First-principles data

With PBEsol, we obtain for Lu4GaTe3 in Cmmm an elastic shear modulus of 35 GPa and an E of 89 GPa. Calculations on Zr15Co13Bi15 in I-4m2 with r2SCAN yield a net magnetic moment μ of 0.00 μB per atom. With r2SCAN, we obtain for MnCu2P2 in P-3m1 an atomic volume of 14.4 Å³ per atom. With r2SCAN, from the elastic constants, we obtain for Li2In in P6/mmm a polycrystalline P-wave velocity VP of 4.14 km/s, a S-wave velocity VS of the polycrystalline aggregate of 2.62 km/s and an elastic Debye temperature of 321 K. With evGW0 from r2SCAN, we obtain for ordered Ga0.5Al0.5Sb in I-42d a minimum direct band gap (evGW0) of 1.69 eV. Calculations on CdZnBe2Te4 in Pmn2_1 with HSE06 with spin-orbit coupling where it matters, at 300 K yield a m*_DOS,h (HSE06) of 0.41 m₀. Calculations on Ba8Bi3AsSe2 in C2 with HSEsol yield a calculated Eg^dir of 1.32 eV, a ρ of 6.10 g/cc and an energy relative to the most stable decomposition products of 5 meV atom⁻¹. Calculations on CsBiO2 in C2/c with HSE06 yield a calculated band-gap energy of 3.41 eV. Calculations on LaIrSe3 in Pnma with r2SCAN+rVV10 yield an atomic volume of 22.1 Å³ per atom. Calculations on cubic perovskite RbPaO3 with r2SCAN+rVV10 yield a net magnetic moment μ of 0.00 μB per atom. With r2SCAN, we obtain for Ag2MgSn3Se2S6 in R-3m a net magnetic moment μ of 0.00 μB per atom. With r2SCAN+rVV10, we obtain for the (010) facet of RhBi2 in P2_1/c a workfunction of 4.37 eV. With r2SCAN, we obtain for the (110) facet of Li3N (lithium nitride) in Pm-3n (remark: perhaps lowered by a distortion) a surface energy per unit area of 1.03 J/m². With HSE06, we obtain for K24Mg3AlI32 in Fm-3m a calculated band gap with SOC of 1.42 eV. With LDA, we obtain for Hf5Sb3 in I4/mcm a bulk modulus K of 135 GPa. Calculations on ScGe2VSe6 in F222 with r2SCAN+rVV10 yield an E_f of -0.80 eV per atom. With PBEsol, we obtain for Zn as a dilute alloying solute in Hf4NbC4N in Cm a ΔH_sol(Zn on Nb site) of 3.05 eV, a ΔH_sol(Zn on Nb site) at saturation of 3.05 eV and a change in supercell volume on replacing one niobium atom with zinc of 1.6 Å³. With r2SCAN+D4, we obtain for V(NH3)O2F in Pc an E_f of -1.57 eV per atom. Calculations on a Ta-on-Sn substitution in SnAs2O5 in Pbcn with r2SCAN, against HSE06's band edges yield a donor depth below Ec of 0.70 eV, an acceptor ionisation energy (EA − EV) of 1.41 eV and a depth ΔE of the deepest defect level from the closer of Ec and Ev of 0.70 eV. Calculations on the (10-11) facet of Li2Mo3Te4 in R3 with r2SCAN+rVV10 yield a surface energy per unit area of 0.38 J/m². Calculations on AlTiO3 in R-3 with r2SCAN yield an atomic volume of 9.5 Å³ per atom. With r2SCAN, we obtain for Co3NiGe4 in Pm a net magnetic moment μ of 0.12 μB per atom. With r2SCAN, we obtain for Ta7W6Bi2 in P4/mmm an E_f of -0.03 eV per atom. Calculations on Ba16InAl7TaSb7S40 in Cm with HSEsol yield a net magnetic moment μ of 0.00 μB per atom. With r2SCAN, we obtain for Mn3FeZnAl3 in P4mm a largest atom-resolved magnetic moment of 3.32 Bohr magnetons, a saturation magnetization of 0.00 T, an absolute spin polarisation at the Fermi level of 0.00 % and an energy gain of the FM state over the most stable alternative spin configuration of -59 meV per magnetic atom. Calculations on Ta3InB3 in Cmcm with r2SCAN yield a calculated band-gap energy of 0.00 eV. With r2SCAN, we obtain for Nb4SiS4 in I4/mcm a net magnetic moment μ of 0.00 μB per atom. Calculations on La3Y2Ge3 in P6_3/mcm with r2SCAN yield an atomic volume of 28.4 Å³ per atom. With r2SCAN, we obtain for LiSr2Mg2AlN4 in P21/m an atomic volume of 13.6 Å³ per atom. With PBEsol, we obtain for TiTa5Re10N24 in C2/m (rich: N) an E_surf for the lowest-energy termination of the most easily formed face in the N-rich limit of 0.81 J/m² and a work function Φ for the most stable facet and termination at the N-rich limit of 7.17 eV. Calculations on La4Y2O9 in C2/m with r2SCAN yield an atomic volume of 15.9 Å³ per atom. With LDA, we obtain for the (10-12) facet of HgSc2Hf2N3 in P6_3/mmc a workfunction of 3.65 eV.